Simulation summary

With DFT (PBEsol), we obtain for an isolated Cu adatom on one Pt layer pseudomorphic with Ir(111) (remark: the same calculation in r2SCAN+rVV10 missed its lab check on metal adatoms; the added element's arrangement is assumed) an adsorption energy relative to the free atom (negative = bound) of -3.370 eV.
With RPBE, we obtain for isolated W_ad on θ-TaN(0001) (clean, Ta termination) (remark: the same calculation in r2SCAN+rVV10 missed its lab check on metal adatoms) an adsorption energy relative to the free atom (negative = bound) of -5.991 eV.